Simulation summary

HgZnSe (Hg fraction 0.125)/ZnSe heterojunction (substrate: GaAs(001))
functional: HSE06 with spin–orbit coupling
conduction band discontinuity ΔEc (positive if higher in ZnSe): 0.317 eV
valence band discontinuity ΔEv (positive if higher in Hg₀.₁₂₅Zn₀.₈₇₅Se): 0.154 eV
calculated Eg(Hg₀.₁₂₅Zn₀.₈₇₅Se): 1.847 eV
calculated Eg(ZnSe): 2.318 eV

InGaAs (In fraction 0.3125)/AlAsP (P fraction 0.1875) heterojunction (substrate: GaAs(110))
functional: HSE06 with spin–orbit coupling
conduction band discontinuity ΔEc (positive if higher in AlAs₀.₈₁₂₅P₀.₁₈₇₅): 0.275 eV
valence band discontinuity ΔEv (positive if higher in In₀.₃₁₂₅Ga₀.₆₈₇₅As): 0.810 eV
calculated Eg(In₀.₃₁₂₅Ga₀.₆₈₇₅As): 0.901 eV
calculated Eg(AlAs₀.₈₁₂₅P₀.₁₈₇₅): 1.986 eV

InAlAs (In fraction 0.4375)/InGaP (In fraction 0.625) heterojunction (substrate: In₀.₉₃₇₅Ga₀.₀₆₂₅P(001))
functional: HSE06 with spin–orbit coupling
conduction band discontinuity ΔEc (positive if higher in In₀.₆₂₅Ga₀.₃₇₅P): -0.203 eV
valence band discontinuity ΔEv (positive if higher in In₀.₄₃₇₅Al₀.₅₆₂₅As): 0.027 eV
calculated Eg(In₀.₄₃₇₅Al₀.₅₆₂₅As): 1.577 eV
calculated Eg(In₀.₆₂₅Ga₀.₃₇₅P): 1.401 eV

In₀.₁₈₇₅Al₀.₈₁₂₅As₀.₅₆₂₅Sb₀.₄₃₇₅/Al₀.₀₆₂₅Ga₀.₉₃₇₅As₀.₇₅Sb₀.₂₅ heterojunction (substrate: InP(001))
functional: HSE06 with spin–orbit coupling
conduction band discontinuity ΔEc (positive if higher in Al₀.₀₆₂₅Ga₀.₉₃₇₅As₀.₇₅Sb₀.₂₅): -0.594 eV
valence band discontinuity ΔEv (positive if higher in In₀.₁₈₇₅Al₀.₈₁₂₅As₀.₅₆₂₅Sb₀.₄₃₇₅): -0.267 eV
calculated Eg(In₀.₁₈₇₅Al₀.₈₁₂₅As₀.₅₆₂₅Sb₀.₄₃₇₅): 1.549 eV
calculated Eg(Al₀.₀₆₂₅Ga₀.₉₃₇₅As₀.₇₅Sb₀.₂₅): 0.688 eV

La₀.₅Bi₀.₅ScO₃/K₀.₅Na₀.₅NbO₃ heterojunction (substrate: KTaO₃(001))
functional: a dielectric-dependent hybrid with spin–orbit coupling
remark: this method failed a lab check: barrier for electrons
conduction band discontinuity ΔEc (positive if higher in K₀.₅Na₀.₅NbO₃): -1.655 eV

GaAsP (P fraction 0.625)/GaP heterojunction (substrate: GaP₀.₉₃₇₅Sb₀.₀₆₂₅(001))
functional: HSE06 with spin–orbit coupling
conduction band discontinuity ΔEc (positive if higher in GaP): -0.108 eV
valence band discontinuity ΔEv (positive if higher in GaAs₀.₃₇₅P₀.₆₂₅): 0.239 eV
calculated Eg(GaAs₀.₃₇₅P₀.₆₂₅): 1.978 eV
calculated Eg(GaP): 2.110 eV

LaScO3/PbHf0.75Sn0.25O3 on PbHf0.75Sn0.25O3(001)
functional: a dielectric-dependent hybrid with spin–orbit coupling
remark: this method failed a lab check: barrier for electrons
conduction band discontinuity ΔEc (positive if higher in PbHf₀.₇₅Sn₀.₂₅O₃): -1.850 eV

MgZnO (Mg fraction 0.375)/ZnO heterojunction (substrate: In₀.₀₆₂₅Ga₀.₉₃₇₅N(0001))
functional: HSE06 with spin–orbit coupling
conduction band discontinuity ΔEc (positive if higher in ZnO): -0.518 eV
calculated Eg(Mg₀.₃₇₅Zn₀.₆₂₅O): 3.339 eV
calculated Eg(ZnO): 2.467 eV

K₀.₅Na₀.₅NbO₃/Sr₀.₅Pb₀.₅SnO₃ heterojunction (substrate: K₀.₅Na₀.₅NbO₃(001))
functional: a dielectric-dependent hybrid with spin–orbit coupling
remark: this method failed a lab check: barrier for electrons
conduction band discontinuity ΔEc (positive if higher in Sr₀.₅Pb₀.₅SnO₃): 0.877 eV

Hg₀.₅Cd₀.₂₅Mg₀.₂₅Se/MgS₀.₅Se₀.₂₅Te₀.₂₅ heterojunction (substrate: GaSb(110))
functional: HSE06 with spin–orbit coupling
conduction band discontinuity ΔEc (positive if higher in MgS₀.₅Se₀.₂₅Te₀.₂₅): 1.494 eV
valence band discontinuity ΔEv (positive if higher in Hg₀.₅Cd₀.₂₅Mg₀.₂₅Se): 0.100 eV
calculated Eg(Hg₀.₅Cd₀.₂₅Mg₀.₂₅Se): 0.956 eV
calculated Eg(MgS₀.₅Se₀.₂₅Te₀.₂₅): 2.550 eV

AlSb/InAlSb (In fraction 0.3125) heterojunction (substrate: Al₀.₃₇₅Ga₀.₆₂₅Sb(001))
functional: HSE06 with spin–orbit coupling
conduction band discontinuity ΔEc (positive if higher in In₀.₃₁₂₅Al₀.₆₈₇₅Sb): -0.001 eV
valence band discontinuity ΔEv (positive if higher in AlSb): -0.236 eV
calculated Eg(AlSb): 1.489 eV
calculated Eg(In₀.₃₁₂₅Al₀.₆₈₇₅Sb): 1.253 eV

Hg₀.₄₃₇₅Cd₀.₂₅Mg₀.₃₁₂₅Te/CdMgTe (Cd fraction 0.9375) heterojunction (substrate: CdTe(001))
functional: HSE06 with spin–orbit coupling
conduction band discontinuity ΔEc (positive if higher in Cd₀.₉₃₇₅Mg₀.₀₆₂₅Te): 0.334 eV
valence band discontinuity ΔEv (positive if higher in Hg₀.₄₃₇₅Cd₀.₂₅Mg₀.₃₁₂₅Te): 0.079 eV
calculated Eg(Hg₀.₄₃₇₅Cd₀.₂₅Mg₀.₃₁₂₅Te): 0.946 eV
calculated Eg(Cd₀.₉₃₇₅Mg₀.₀₆₂₅Te): 1.359 eV

CdMgTe (Cd fraction 0.125)/MgTe heterojunction (substrate: CdTe(001))
functional: HSE06 with spin–orbit coupling
conduction band discontinuity ΔEc (positive if higher in MgTe): 0.197 eV
valence band discontinuity ΔEv (positive if higher in Cd₀.₁₂₅Mg₀.₈₇₅Te): 0.097 eV
calculated Eg(Cd₀.₁₂₅Mg₀.₈₇₅Te): 2.640 eV
calculated Eg(MgTe): 2.935 eV

LaScO3/LaAl0.25In0.75O3 on LaAl0.25In0.75O3(001)
functional: a dielectric-dependent hybrid with spin–orbit coupling
remark: this method failed a lab check: barrier for electrons
conduction band discontinuity ΔEc (positive if higher in LaAl₀.₂₅In₀.₇₅O₃): -0.711 eV

AlGaN (Al fraction 0.125)/In₀.₀₆₂₅Al₀.₈₁₂₅Ga₀.₁₂₅N heterojunction (substrate: GaN(0001))
functional: HSE06 with spin–orbit coupling
conduction band discontinuity ΔEc (positive if higher in In₀.₀₆₂₅Al₀.₈₁₂₅Ga₀.₁₂₅N): 0.647 eV
calculated Eg(Al₀.₁₂₅Ga₀.₈₇₅N): 3.466 eV
calculated Eg(In₀.₀₆₂₅Al₀.₈₁₂₅Ga₀.₁₂₅N): 4.462 eV

InAs/InAlSb (In fraction 0.1875) heterojunction (substrate: GaSb(001))
functional: HSE06 with spin–orbit coupling
conduction band discontinuity ΔEc (positive if higher in In₀.₁₈₇₅Al₀.₈₁₂₅Sb): 1.385 eV
valence band discontinuity ΔEv (positive if higher in InAs): -0.340 eV
calculated Eg(InAs): 0.263 eV
calculated Eg(In₀.₁₈₇₅Al₀.₈₁₂₅Sb): 1.307 eV

AlP/AlAs heterojunction (substrate: AlP(110))
functional: HSE06 with spin–orbit coupling
conduction band discontinuity ΔEc (positive if higher in AlAs): -0.038 eV
valence band discontinuity ΔEv (positive if higher in AlP): -0.818 eV
calculated Eg(AlP): 2.250 eV
calculated Eg(AlAs): 1.394 eV

InAs/GaAs0.6875Sb0.3125 on InP(001)
functional: HSE06 with spin–orbit coupling
conduction band discontinuity ΔEc (positive if higher in GaAs₀.₆₈₇₅Sb₀.₃₁₂₅): 0.484 eV
valence band discontinuity ΔEv (positive if higher in InAs): -0.175 eV
calculated Eg(InAs): 0.319 eV
calculated Eg(GaAs₀.₆₈₇₅Sb₀.₃₁₂₅): 0.628 eV

ZnSTe (Te fraction 0.1875)/ZnMgS (Zn fraction 0.6875) heterojunction (substrate: Zn₀.₆₈₇₅Mg₀.₃₁₂₅S(110))
functional: HSE06 with spin–orbit coupling
conduction band discontinuity ΔEc (positive if higher in Zn₀.₆₈₇₅Mg₀.₃₁₂₅S): 0.144 eV
valence band discontinuity ΔEv (positive if higher in ZnS₀.₈₁₂₅Te₀.₁₈₇₅): 1.064 eV
calculated Eg(ZnS₀.₈₁₂₅Te₀.₁₈₇₅): 2.412 eV
calculated Eg(Zn₀.₆₈₇₅Mg₀.₃₁₂₅S): 3.621 eV

AlSb/InAs heterojunction (substrate: GaSb(001))
functional: HSE06 with spin–orbit coupling
conduction band discontinuity ΔEc (positive if higher in InAs): -1.388 eV
valence band discontinuity ΔEv (positive if higher in AlSb): 0.195 eV
calculated Eg(AlSb): 1.456 eV
calculated Eg(InAs): 0.263 eV
measured: the interface of AlSb with InAs: conduction band offset = 1.35 eV (AlSb's edge is the higher, InAs Gamma minimum to AlSb X minima); the interface of InAs with AlSb: valence band offset = 0.11 eV (AlSb's edge is the higher, 300 K)

CdTe/CdSeTe (Te fraction 0.875) heterojunction (substrate: CdTe(001))
functional: HSE06 with spin–orbit coupling
conduction band discontinuity ΔEc (positive if higher in CdSe₀.₁₂₅Te₀.₈₇₅): -0.153 eV
valence band discontinuity ΔEv (positive if higher in CdTe): 0.028 eV
calculated Eg(CdTe): 1.266 eV
calculated Eg(CdSe₀.₁₂₅Te₀.₈₇₅): 1.141 eV

Sr₀.₅Pb₀.₅TiO₃/SrTiO₃ heterojunction (substrate: NaTaO₃(001))
functional: a dielectric-dependent hybrid with spin–orbit coupling
remark: this method failed a lab check: barrier for electrons
conduction band discontinuity ΔEc (positive if higher in SrTiO₃): 0.055 eV

Ba₀.₅Ca₀.₅SnO₃/Ba₀.₅Ca₀.₅Zr₀.₂₅Hf₀.₇₅O₃ heterojunction (substrate: Ba₀.₅Ca₀.₅SnO₃(001))
functional: a dielectric-dependent hybrid with spin–orbit coupling
remark: this method failed a lab check: barrier for electrons
conduction band discontinuity ΔEc (positive if higher in Ba₀.₅Ca₀.₅Zr₀.₂₅Hf₀.₇₅O₃): 2.046 eV

Ba₀.₅Pb₀.₅TiO₃/PbSnO₃ heterojunction (substrate: PbSnO₃(001))
functional: a dielectric-dependent hybrid with spin–orbit coupling
remark: this method failed a lab check: barrier for electrons
conduction band discontinuity ΔEc (positive if higher in PbSnO₃): 0.309 eV

Ge/AlPSb (Sb fraction 0.375) heterojunction (substrate: Ge(110))
functional: HSE06 with spin–orbit coupling
remark: this method failed a lab check: barrier for electrons
conduction band discontinuity ΔEc (positive if higher in AlP₀.₆₂₅Sb₀.₃₇₅): -0.234 eV

InAs/InAlAs (In fraction 0.5) heterojunction (substrate: InP(001))
functional: HSE06 with spin–orbit coupling
conduction band discontinuity ΔEc (positive if higher in In₀.₅Al₀.₅As): 0.694 eV
valence band discontinuity ΔEv (positive if higher in InAs): 0.417 eV
calculated Eg(InAs): 0.319 eV
calculated Eg(In₀.₅Al₀.₅As): 1.429 eV

In₀.₃₁₂₅Al₀.₁₂₅Ga₀.₅₆₂₅P/GaAs heterojunction (substrate: GaAs(001))
functional: HSE06 with spin–orbit coupling
conduction band discontinuity ΔEc (positive if higher in GaAs): -0.266 eV
valence band discontinuity ΔEv (positive if higher in In₀.₃₁₂₅Al₀.₁₂₅Ga₀.₅₆₂₅P): -0.453 eV
calculated Eg(In₀.₃₁₂₅Al₀.₁₂₅Ga₀.₅₆₂₅P): 2.023 eV
calculated Eg(GaAs): 1.304 eV

Zn0.5625Mg0.4375S0.6875Te0.3125/Hg0.4375Zn0.0625Mg0.5S on GaAs(001)
functional: HSE06 with spin–orbit coupling
conduction band discontinuity ΔEc (positive if higher in Hg₀.₄₃₇₅Zn₀.₀₆₂₅Mg₀.₅S): -0.984 eV
valence band discontinuity ΔEv (positive if higher in Zn₀.₅₆₂₅Mg₀.₄₃₇₅S₀.₆₈₇₅Te₀.₃₁₂₅): 0.857 eV
calculated Eg(Zn₀.₅₆₂₅Mg₀.₄₃₇₅S₀.₆₈₇₅Te₀.₃₁₂₅): 2.308 eV
calculated Eg(Hg₀.₄₃₇₅Zn₀.₀₆₂₅Mg₀.₅S): 2.181 eV

GaN/In₀.₁₈₇₅Al₀.₀₆₂₅Ga₀.₇₅N heterojunction (substrate: ZnO(0001))
functional: HSE06 with spin–orbit coupling
conduction band discontinuity ΔEc (positive if higher in In₀.₁₈₇₅Al₀.₀₆₂₅Ga₀.₇₅N): -0.350 eV
calculated Eg(GaN): 3.036 eV
calculated Eg(In₀.₁₈₇₅Al₀.₀₆₂₅Ga₀.₇₅N): 2.619 eV

In₀.₃₁₂₅Al₀.₆₈₇₅As₀.₁₂₅P₀.₈₇₅/GaPSb (Sb fraction 0.375) heterojunction (substrate: GaAs(001))
functional: HSE06 with spin–orbit coupling
conduction band discontinuity ΔEc (positive if higher in GaP₀.₆₂₅Sb₀.₃₇₅): 0.348 eV
valence band discontinuity ΔEv (positive if higher in In₀.₃₁₂₅Al₀.₆₈₇₅As₀.₁₂₅P₀.₈₇₅): -1.026 eV
calculated Eg(In₀.₃₁₂₅Al₀.₆₈₇₅As₀.₁₂₅P₀.₈₇₅): 2.061 eV
calculated Eg(GaP₀.₆₂₅Sb₀.₃₇₅): 1.383 eV

In₀.₁₈₇₅Al₀.₆₈₇₅Ga₀.₁₂₅N/GaN heterojunction (substrate: Mg₀.₃₁₂₅Zn₀.₆₈₇₅O(101̄0))
functional: HSE06 with spin–orbit coupling
conduction band discontinuity ΔEc (positive if higher in GaN): -0.202 eV
calculated Eg(In₀.₁₈₇₅Al₀.₆₈₇₅Ga₀.₁₂₅N): 3.590 eV
calculated Eg(GaN): 3.052 eV

β-(In0.125Ga0.875)2O3/β-(In0.25Ga0.75)2O3 heterojunction (substrate: β-(In0.125Ga0.875)2O3(010))
functional: a dielectric-dependent hybrid with spin–orbit coupling
conduction band discontinuity ΔEc (positive if higher in β-(In0.25Ga0.75)2O3): -0.231 eV
calculated Eg(β-(In0.125Ga0.875)2O3): 4.747 eV
calculated Eg(β-(In0.25Ga0.75)2O3): 4.449 eV